DFT results

Al1 Fe1 Si1 (space group Cmce)
functional: DFT (r2SCAN)
E<sub>f</sub>: -0.10 eV atom⁻¹

Cu2 Te2 Y7 (space group Imm2)
functional: hybrid DFT (HSE06)
calculated E<sub>gap</sub>: 0.00 eV